Q: What does PBE+D3(BJ) give for trigonal Mo₂SSe₃ (P3m1)?
A: The CBM effective mass is 0.55 mₑ.

Q: What does MS2 give for monoclinic Si₄C₂SnGe (Pm) (m/n superlattice, m = 1, n = 1)?
A: The calculated electronic band gap is 0.55 eV.

Task: estimate the vdW-DF-C09 result for ferroelectric LiNbO₃ (R3c).
Answer: calculated electronic band gap 3.33 eV
Experiment gives it a band gap of 4.0 eV (trigonal).

Q: What does BLYP give for InAl2As2Bi (P3m1)?
A: The density of states within about 0.4 eV of the Fermi energy is 0.162 states/eV per atom.

Q: What does MS2 give for tetragonal La₄BiSbO₄ (P4/mmm) (m/n superlattice, m = 1, n = 1) (remark: doubtful)?
A: The density of states within about 0.4 eV of the Fermi energy is 0.170 states/eV per atom.

Task: estimate the DFT (PBEsol) result for LaNiC2 (Amm2).
Answer: density of states within about 0.4 eV of the Fermi energy 0.449 states/eV per atom

Q: What does rev-vdW-DF2 give for a 2D sheet of TaS₂ (bilayer, parallel stacking, S over S)?
A: The electron work function is 6.16 eV.

Q: What does BLYP give for tetragonal RbNbO₃ (P4mm) (remark: doubtful)?
A: The CBM effective mass is 0.51 mₑ.

Task: estimate the HSE06@PBE result for a sheet of InTe (two layers, parallel, Te over Te).
Answer: ionization potential (IP) 5.47 eV

Task: estimate the PBE+D3(BJ) result for a sheet of PtSSe (two layers, turned 180°, Se over Pt) (remark: doubtful).
Answer: ionization potential (IP) 6.00 eV

Task: estimate the DFT-LDA result for hexagonal EuGe₂ (P6/mmm) (remark: doubtful).
Answer: density of states within about 0.4 eV of the Fermi energy 1.077 states/eV per atom and degree of spin polarisation around E_F 62.25 %

Q: What does MACE-MPA-0 (machine-learned potential) give for rhombohedral AgTaO₃ (R3̄c)?
A: The ΔH_f is -2.15 eV per atom.

Task: estimate the DFT (PBEsol) result for tetragonal NaAgCl₂ (P4/mmm) (m/n superlattice, m = 1, n = 1).
Answer: ΔH_f -1.13 eV per atom

Q: What does DFT (PBE) give for α-FeSO₄?
A: The magnetic moment is 0.67 μB per atom.

Task: estimate the MACE-MPA-0 (machine-learned potential) result for trigonal Ti₂MoWC₂ (P3m1) (m/n superlattice, m = 1, n = 1).
Answer: average volume per atom 12.4 Å3/atom

Task: estimate the MACE-MPA-0 (machine-learned potential) result for Cs2WBr3Cl3 (R-3m) (2 + 2 superlattice).
Answer: K_0 6 GPa

Task: estimate the vdW-DF-cx result for orthorhombic ZrTiN (Pmn2₁).
Answer: ΔH_f -1.55 eV per atom

Task: estimate the DFT (PBEsol) result for tetragonal ZnFeCo₂ (P4/mmm).
Answer: ρ_calc 8.938 g cm⁻³, nearest-neighbor distance averaged over all atoms 2.435 Å, a 3.925 Å, length of lattice vector c 2.884 Å and mean nearest-neighbour (NN) distance of zinc for a coordination number of 8 2.435 Å

Task: estimate the DFT (PBE) result for PdPtGeSi (Pm) (1 + 1 superlattice).
Answer: ρ_calc 10.44 g cm⁻³, nearest-neighbor distance averaged over all atoms 2.486 Å, a 5.790 Å, b-axis length 3.608 Å, length of lattice vector c 6.125 Å and conventional-cell β 90.13 deg

Q: What does DFT (PBE) give for CsRbSnCl6 (F-43m) (1 + 1 superlattice)?
A: The CBM effective mass is 0.61 mₑ.

Task: estimate the PBE+D3(BJ) result for hexagonal NbMoSe₂S₂ (P6̄m2) (m/n superlattice, m = 2, n = 2).
Answer: ΔH_f -0.93 eV per atom

Task: estimate the r2SCAN+rVV10 result for a sheet of WS2 (two layers, turned 180°, S over S).
Answer: ionization potential (IP) 5.72 eV

Task: estimate the DFT (PBEsol) result for tetragonal Fe₄CoCuNi₂ (P4/mmm) (m/n superlattice, m = 2, n = 2) (remark: doubtful: it includes the strain energy of another functional's geometry).
Answer: ΔH_f 0.04 eV per atom

Task: estimate the DFT (PBE) result for Al2Ga2SbAs3 (R3m).
Answer: ΔH_f -0.31 eV per atom